amorphous InGaZnO4 generated with a cooling rate of 3 K/ps, Ga atom (bonded to 4 O; 3.48 Å from the defect) at interstitial H (charge +1; as a hydroxyl; nearest metals Zn at 2.3 Å, Ga at 2.4 Å, In at 2.5 Å, In at 2.8 Å and Zn at 3.0 Å) by HSE06 on r2SCAN geometries (remark: such values missed their lab check; a learned potential made the glass; includes a lasting rearrangement of the glass) -> quadrupole coupling C_Q of ⁷¹Ga 7.1 MHz
Ga2O3 in the amorphous state, Ga atom (bonded to 5 O; 2.84 Å from the defect) at interstitial H (charge -1; as a hydroxyl; nearest metals Ga at 2.4 Å, Ga at 2.4 Å, Ga at 2.5 Å, Ga at 2.8 Å and Ga at 3.2 Å) by HSE06 on r2SCAN geometries (remark: such values missed their lab check; a learned potential made the glass; metals trap two of the electrons, and in HSE06 such forms are almost never as stable as charge +1; includes a lasting rearrangement of the glass) -> quadrupole coupling C_Q of ⁷¹Ga 13.5 MHz
amorphous In-Ga-Zn oxide (In:Ga:Zn = 2:1:1), Ga atom (bonded to 4 O; 3.76 Å from the defect) at interstitial H (charge -1; as H on metal; nearest metals Zn at 1.6 Å, In at 1.8 Å, In at 3.2 Å, In at 3.4 Å and Ga at 3.5 Å) by HSE06 on r2SCAN geometries (remark: such values missed their lab check; a learned potential made the glass; usually not the lowest form at this charge; includes a lasting rearrangement of the glass) -> quadrupole coupling C_Q of ⁷¹Ga -8.5 MHz
amorphous multicomponent oxide with In, Ga and Zn cations in a mole ratio of 1:3:6, Ga atom (neighbours O at 1.81, 1.84 and 1.85 Å; H at 1.73 Å; nearest metal Zn at 2.95 Å; 1.73 Å from the defect) at an O vacancy holding two H (charge +2; as one H on metal and a hydroxyl; the missing O was bonded to 1 In, 1 Ga and 2 Zn; nearest metals Ga at 1.9 Å, Zn at 2.0 Å, Zn at 2.2 Å, In at 3.1 Å and Ga at 3.5 Å) by HSE06 on r2SCAN geometries (remark: such values missed their lab check; a learned potential made the glass) -> quadrupole coupling C_Q of ⁷¹Ga 27.7 MHz, field-gradient asymmetry η 0.18
amorphous In-Ga-Zn oxide (In:Ga:Zn = 2:2:1), Ga atom (bonded to 4 O; 2.45 Å from the defect) at interstitial H (charge -1; as H on metal; nearest metals In at 1.7 Å, Ga at 2.5 Å, Ga at 2.6 Å, Ga at 3.3 Å and Ga at 3.3 Å) by r2SCAN (remark: such values missed their lab check; a learned potential made the glass; the structure isn't a minimum in HSE06; usually not the lowest form at this charge) -> quadrupole coupling C_Q of ⁷¹Ga -25.0 MHz, field-gradient asymmetry η 0.76
amorphous In-Ga-Zn oxide (In:Ga:Zn = 1:2:1), Ga atom (bonded to 4 O; to 5 O without the defect; 2.37 Å from the defect) at an O vacancy holding one H (charge -1; as H on metal; the missing O was bonded to 1 In, 2 Ga and 1 Zn; nearest metals Zn at 1.8 Å, In at 2.2 Å, Ga at 2.4 Å, Ga at 3.1 Å and Zn at 3.4 Å) by r2SCAN (remark: such values missed their lab check; a learned potential made the glass; it may ionize in a larger cell; metals trap two of the electrons, and in HSE06 such forms are almost never as stable as charge +1) -> quadrupole coupling C_Q of ⁷¹Ga 22.4 MHz, field-gradient asymmetry η 0.67
amorphous Ga-Zn oxide (Ga:Zn = 2:1), Ga atom (bonded to 4 O; 3.74 Å from the defect) at an O vacancy holding one H (charge -1; as H on metal; the missing O was bonded to 3 Ga; nearest metals Ga at 1.4 Å, Ga at 1.6 Å, Ga at 2.2 Å, Ga at 3.4 Å and Zn at 3.4 Å) by LAK on r2SCAN geometries (remark: such values missed their lab check; a learned potential made the glass; metals trap two of the electrons, and in HSE06 such forms are almost never as stable as charge +1) -> quadrupole coupling C_Q of ⁷¹Ga 10.0 MHz
amorphous multicomponent oxide with In, Ga and Zn cations in a mole ratio of 1:3:2, Ga atom (bonded to 4 O at 1.84 to 1.93 Å), pristine, quenched model 2 by r2SCAN with semicore states (remark: such values missed their lab check; a learned potential made the glass) -> quadrupole coupling C_Q of ⁷¹Ga 17.5 MHz
amorphous multicomponent oxide with In, Ga and Zn cations in a mole ratio of 4:2:3, Ga atom (bonded to 4 O at 1.82 to 1.90 Å) (the higher in coupling of 2 such), pristine, quenched model 5 by r2SCAN with semicore states (remark: such values missed their lab check; a learned potential made the glass) -> quadrupole coupling C_Q of ⁷¹Ga 17.1 MHz
indium gallium oxide (amorphous, 1 In per 5 Ga), Ga atom (bonded to 5 O at 1.88 to 2.02 Å) (the higher in coupling of 2 such), pristine, quenched model 2 by r2SCAN with semicore states (remark: such values missed their lab check; a learned potential made the glass) -> quadrupole coupling C_Q of ⁷¹Ga 24.4 MHz
amorphous In-Ga-Zn oxide (In:Ga:Zn = 4:1:1), Ga atom (bonded to 5 O at 1.86 to 2.13 Å) (the lower in coupling of 2 such), defect-free, quenched sample 4 by LAK on r2SCAN geometries (remark: such values missed their lab check; a learned potential made the glass) -> quadrupole coupling C_Q of ⁷¹Ga 6.3 MHz